r²SCAN run on In-Ga-Zn oxide (amorphous, 1:1:2 metal atomic ratio), Zn atom (bonded to 3 O; to 4 O without the defect; 2.43 Å from the defect) at an O vacancy (charge 0; the missing O was bonded to 1 In and 3 Zn; nearest metals In at 1.6 Å, Zn at 1.8 Å, Zn at 2.3 Å, Zn at 2.4 Å and Ga at 3.6 Å) (remark: not checked against measurements; a learned potential made the glass; with the core hole its sign may differ) finished: initial-state Zn 1s core-level binding energy shift relative to the Zn average in the defect-free film = 0.98 eV, Zn 1s BE shift (initial state only, same atom, defective minus pristine) = 0.88 eV
r²SCAN run on a-InZnO (In:Zn = 1:5), Zn atom (bonded to 4 O; 2.65 Å from the defect) at interstitial H (charge +1; as a hydroxyl; nearest metals Zn at 2.4 Å, Zn at 2.5 Å, Zn at 2.5 Å, Zn at 2.6 Å and Zn at 2.7 Å) (remark: not checked against measurements; a learned potential made the glass; includes a lasting rearrangement of the glass; without the cell's charged background, about 0.2 eV higher per unit of positive charge; with the core hole its sign may differ) finished: initial-state Zn 1s core-level binding energy shift relative to the Zn average in the defect-free film = 0.27 eV, Zn 1s BE shift (initial state only, same atom, defective minus pristine) = 0.12 eV
r²SCAN run on amorphous phase of InGaZnO4 (270 K/ps quench), Zn atom (bonded to 4 O; 3.94 Å from the defect) at an O vacancy (charge 0; the missing O was bonded to 2 Ga and 1 Zn; nearest metals Zn at 1.6 Å, Ga at 1.8 Å, Ga at 1.8 Å, Zn at 3.2 Å and In at 3.4 Å) (remark: not checked against measurements; a learned potential made the glass; with the core hole its sign may differ) finished: initial-state Zn 1s core-level binding energy shift relative to the Zn average in the defect-free film = 0.06 eV, Zn 1s BE shift (initial state only, same atom, defective minus pristine) = 0.17 eV
r²SCAN run on a-InZnO (In:Zn = 1:3), Zn atom (with a share of the trapped electrons; neighbours O at 2.00, 2.01 and 2.28 Å; nearest metal Zn at 2.59 Å; 1.69 Å from the defect) at an O vacancy (charge 0; the missing O was bonded to 1 In and 3 Zn; nearest metals Zn at 1.7 Å, Zn at 1.9 Å, In at 2.2 Å, Zn at 2.4 Å and Zn at 3.1 Å) (remark: not checked against measurements; a learned potential made the glass; it may ionize in a larger cell; with the core hole its sign may differ) finished: initial-state Zn 1s core-level binding energy shift relative to the Zn average in the defect-free film = 0.79 eV, Zn 1s BE shift (initial state only, same atom, defective minus pristine) = 0.66 eV